DFT results

a single Nb atom adsorbed on clean orthorhombic NiSi(010) (Pnma axes, b shortest) was studied in RPBE (remark: the same calculation in r2SCAN+rVV10 missed its lab check on barriers; the thin slab distorts; the surface is metastable, as it has a lower form), where its hopping diffusion barrier in the easiest direction equals 1.949 eV.
Within RPBE + transition-state theory with a kT/h prefactor, the •As(Ga2As) dangling bond near the Al2O3/GaAs(001) interface with As termination (1.2 Å into the GaAs from interface 1, the upper As-terminated (001) face of GaAs against Al2O3, total charge 0, reaction: As-H → bare As + H in a nearby bond) (remark: one path at one site in one model; the products have a lower arrangement; not checked against measurements) is found to have a log10 of the zero-point-corrected reverse rate per second (at 125 °C) of 5.0 and a log10 of the zero-point-corrected reverse rate per second (at 400 °C) of 8.5.